MgHgSe2 in P3m1, no. 156 by SevenNet-l3i5 (machine-learned potential) -> energy of formation -0.71 eV/atom
LaAlPAs in Cm, no. 8 by PET-OMat-S (machine-learned potential) -> energy of formation -0.83 eV/atom
NbRuNiAl in I-4m2, no. 119 by r²SCAN -> energy of formation -0.49 eV/atom
HfAu2Al in P63/mmc, no. 194 by PBEsol -> energy of formation -0.53 eV/atom
CaSn2S3 in I4/mmm, no. 139 by PET-OMAD-S (machine-learned potential) -> energy of formation -1.04 eV/atom
HfZrMoCu in F-43m, no. 216 by PET-OMat-S (machine-learned potential) -> energy of formation -0.10 eV/atom
Sb2Te2Se in Immm, no. 71 by r²SCAN -> energy of formation -0.11 eV/atom
TiTaCSe2 in P3m1, no. 156 by HSE06+D3(BJ) -> energy of formation -1.03 eV/atom